Simulation summary

cubic Mn₃SnH (Pm3̄m) was studied in r2SCAN meta-GGA, where its density equals 7.28 g/cm³, its energy above competing phases equals -46 meV/atom, its cohesive energy equals 3.16 eV/atom and its states at Fermi level equals 0.30 per eV per atom.
RbOCN (Pbcm) was studied in r²SCAN+rVV10, where its density equals 3.01 g/cm³, its energy above competing phases equals -7 meV/atom and its cohesive energy equals 5.16 eV/atom.
Within r²SCAN+U, monoclinic LiNiNbO₄ (C2/m) is found to have a density of 4.66 g/cm³.
Within DFT (PBE), cubic Na₂FeO₄ (Fd3̄m) is found to have a density of 3.06 g/cm³, an energy above competing phases of 62 meV/atom and a cohesive energy of 4.13 eV/atom.
In the lab, RuTe2 (Pa-3) shows a density of 9.066 g/cm³ (pyrite). Within r2SCAN meta-GGA, pyrite-type RuTe₂ is found to have a density of 8.85 g/cm³, an energy above competing phases of 11 meV/atom and a cohesive energy of 4.00 eV/atom.
Experiment gives Cu2ZnSiS4 (Pmn21) a density of 3.94 g/cm³ (orthorhombic wurtz-stannite, observed). orthorhombic Cu₂ZnSiS₄ (Pmn2₁) was studied in r2SCAN meta-GGA, where its density equals 4.04 g/cm³, its energy above competing phases equals -15 meV/atom and its cohesive energy equals 3.90 eV/atom.
Within DFT (PBE), tetragonal RbKTe (P4/nmm) is found to have a density of 3.06 g/cm³, an energy above competing phases of 26 meV/atom and a cohesive energy of 2.35 eV/atom.
Within DFT (PBE), cubic HfNbV₄ (F4̄3m) is found to have a density of 8.35 g/cm³, an energy above competing phases of 19 meV/atom, a cohesive energy of 5.83 eV/atom and a states at Fermi level of 2.27 per eV per atom.